Calculated properties

Calculations on a Zn atom (bonded to 4 O; to 5 O without the defect; 3.69 Å from the defect) at interstitial H (charge +1; as a hydroxyl; nearest metals Zn at 2.4 Å, In at 2.6 Å, In at 2.7 Å, Ga at 2.9 Å and In at 3.4 Å) in a-InGaZnO4 (low density, 5.53 g/cc) with r2SCAN (remark: not checked against measurements; a learned potential made the glass; includes a lasting rearrangement of the glass; without the cell's charged background, about 0.2 eV higher per unit of positive charge; with the core hole its sign may differ) yield an initial-state contribution to the Zn 1s binding energy shift from the average over Zn atoms in the defect-free film of 0.00 eV and an initial-state contribution to the Zn 1s binding energy shift, referenced to the same atom with no defect present of 0.11 eV.
With r2SCAN, we obtain for a Zn atom (bonded to 5 O; 2.40 Å from the defect) at interstitial H (charge -1; as a hydroxyl; nearest metals Zn at 2.4 Å, Zn at 2.4 Å, Zn at 2.6 Å, Zn at 2.7 Å and In at 2.7 Å) in amorphous In-Ga-Zn oxide (In:Ga:Zn = 1:3:6) (remark: not checked against measurements; a learned potential made the glass; it may ionize in a larger cell; metals trap two of the electrons, and in HSE06 such forms are almost never as stable as charge +1; without the cell's charged background, about 0.2 eV higher per unit of positive charge; with the core hole its sign may differ) an initial-state contribution to the Zn 1s binding energy shift from the average over Zn atoms in the defect-free film of -0.52 eV and an initial-state contribution to the Zn 1s binding energy shift, referenced to the same atom with no defect present of 0.06 eV.
With r2SCAN, we obtain for a Zn atom (neighbours O at 1.90, 1.92, 1.96 and 2.09 Å; nearest metal Ga at 2.99 Å) in amorphous multicomponent oxide with In, Ga and Zn cations in a mole ratio of 2:3:1 (no defects, quench #1) (remark: not checked against measurements; a learned potential made the glass) an initial-state contribution to the Zn 1s binding energy shift from the average over Zn atoms in the defect-free film of 0.17 eV.
With r2SCAN, we obtain for a Zn atom (bonded to 4 O; 3.70 Å from the defect) at interstitial H (charge +1; as a hydroxyl; nearest metals Ga at 2.3 Å, Zn at 2.7 Å, In at 2.7 Å, Ga at 2.9 Å and In at 2.9 Å) in amorphous In-Ga-Zn oxide (In:Ga:Zn = 1:3:2) (remark: not checked against measurements; a learned potential made the glass; without the cell's charged background, about 0.2 eV higher per unit of positive charge; with the core hole its sign may differ) an initial-state contribution to the Zn 1s binding energy shift from the average over Zn atoms in the defect-free film of 0.52 eV and an initial-state contribution to the Zn 1s binding energy shift, referenced to the same atom with no defect present of -0.02 eV.